Computed values

crystal & symmetry & functional & ratio of bulk to shear moduli (K/G) & longitudinal wave velocity [km/s] & vt [km/s] & mean sound velocity vm [km/s] & Debye temperature θD [K] & minimum lattice thermal conductivity [W/(m K)] \\
\hline
As1 Rh1 S1 & P213 & r²SCAN & 1.52 & 6.40 & 3.79 & 4.20 & 493 & 1.2 \\